DFT results

Formula & Method & Remark & Result \\
\hline
cubic zinc rhodium oxide (100) on cubic barium stannate (100) & r²SCAN+rVV10 & - & work of separation W$_{sep}$ 1.95 J/m²; minimum atom–atom distance between film and substrate 1.96 Å; interface dipole potential -0.312 eV \\
P42/mnm SnO2(100) on Pnnm PtO2(100), fit 2 & r²SCAN+rVV10 & - & work of separation W$_{sep}$ 3.90 J/m²; minimum atom–atom distance between film and substrate 1.99 Å; interface dipole potential -0.0311 eV \\
R-3m TlSbTe2(0001) on Fm-3m BaF2(111) & r²SCAN+rVV10 & - & work of separation W$_{sep}$ 0.250 J/m²; minimum atom–atom distance between film and substrate 3.19 Å; interface dipole potential 0.188 eV \\
tetragonal zirconium germanate (112) on cubic lead telluride (110) & r²SCAN+rVV10 & - & work of separation W$_{sep}$ 0.765 J/m²; minimum atom–atom distance between film and substrate 2.38 Å; interface dipole potential 0.522 eV \\
P63/mmc Ru(0001) on I4122 CdAs2(100) & r²SCAN+rVV10 & this method failed a lab check: work of separation & work of separation W$_{sep}$ 3.05 J/m² \\
cubic zirconium nitride (100) on cubic strontium oxide (100) & r²SCAN+rVV10 & this method failed a lab check: work of separation & work of separation W$_{sep}$ 0.704 J/m² \\
cubic titanium carbide (100) on cubic zinc telluride (100) & r²SCAN+rVV10 & this method failed a lab check: work of separation & work of separation W$_{sep}$ 0.885 J/m² \\
cubic dysprosium dihydride (111) on hexagonal niobium gallium carbide (0001) & r²SCAN+rVV10 & - & work of separation W$_{sep}$ 2.50 J/m²; minimum atom–atom distance between film and substrate 1.99 Å; V$_{CPD}$ -1.77 eV \\